Sr2Bi2O2Se3 (space group C2/m, monoclinic); r2SCAN; density: 6.42 g/cm3; energy relative to competing phases: -53 meV atom⁻¹; cohesive energy per atom: 4.07 eV/atom
CsP5 (space group Imm2, orthorhombic), no spin; r2SCAN+rVV10; mean atomic volume: 32.3 Å³/atom
AcCoO3 (space group C2/c, monoclinic); r2SCAN+U; density: 9.23 g/cm3
K2PdAs2 (space group Cmcm, orthorhombic); r2SCAN; mean atomic volume: 26.8 Å³/atom
CsCoFeO4 (space group P312, trigonal); r2SCAN+U; density: 4.04 g/cm3
Cs2Be3S4 (space group C222, orthorhombic); PBE; ΔEf: -1.07 eV/atom
KCu2P (space group R-3m, rhombohedral); r2SCAN; ΔEf: -0.25 eV/atom
LaPd2O4 (space group I41/a); PBE; density: 7.43 g/cm3; energy relative to competing phases: -43 meV atom⁻¹; cohesive energy per atom: 5.03 eV/atom; DOS at EF: 0.70 per eV per atom
LaTcO2N (space group P212121); r2SCAN; total magnetic moment per atom: 0.00 Bohr magnetons per atom
K3TaSe4 (space group I-43m, cubic); r2SCAN+rVV10; ΔE for Se(s) release: 1.83 eV/atom; first-stage gravimetric selenium release capacity: 32.1 %
U2NiP2 (space group P6_3/mmc, hexagonal); r2SCAN; maximum local moment m_max: 2.14 μ_B; μ0M: 0.00 T; abs((N_↑ − N_↓)/(N_↑ + N_↓)) at EF: 0.0 %; energy change from FM to the most stable non-FM ordering: -19.8 meV per magnetic atom
NdAgTe2 (space group P-3m1); r2SCAN; mean atomic volume: 30.4 Å³/atom
NbO(AsO4) (space group P4/n, tetragonal); r2SCAN; mean atomic volume: 12.6 Å³/atom
Ti2Co3Si (space group P63/mmc); r2SCAN; density: 6.90 g/cm3; energy relative to competing phases: 94 meV atom⁻¹; cohesive energy per atom: 5.20 eV/atom; DOS at EF: 0.89 per eV per atom
CrCm6O12 (space group R-3); r2SCAN; density: 10.73 g/cm3; energy relative to competing phases: 61 meV atom⁻¹; cohesive energy per atom: 6.32 eV/atom; DOS at EF: 0.57 per eV per atom
silver iron oxide (space group Pna2_1, orthorhombic); r2SCAN+U; density: 5.84 g/cm3; energy relative to competing phases: 83 meV atom⁻¹; vs observed: AgFeO2 (delafossite, R-3m): density = 6.39 g/cm³ (single crystal, Berman balance in toluene)
Bi2CuO2Br3 (space group Cmcm, orthorhombic); vdW-DF3-opt2; total magnetic moment per atom: 0.00 Bohr magnetons per atom
Ti3V3Si2B (space group P-62m, hexagonal); r2SCAN; K0: 163 GPa
ordered Cs0.2Rb0.8F (space group C2/m, monoclinic), compare: mixture; RPBE against the same mixture; ΔE_RPBE vs. competing-phase mixture: 29 meV atom⁻¹
MgPd (space group P4/mmm, tetragonal); PBE; ΔEf: -0.72 eV/atom
AuAlS2 (space group P63/mmc); r2SCAN; shear modulus: 34 GPa; modulus of elasticity: 90 GPa
Li2AgFeO4 (space group I-4m2, tetragonal); r2SCAN+U; total magnetic moment per atom: 0.00 Bohr magnetons per atom
CsO3 (space group P21/m); r2SCAN; ΔEf: -0.66 eV/atom
Cu2As2O7 (space group C2/m); vdW-DF3-opt2; maximum local moment m_max: 0.56 μ_B; μ0M: 0.00 T; energy change from FM to the most stable non-FM ordering: -45 meV per magnetic atom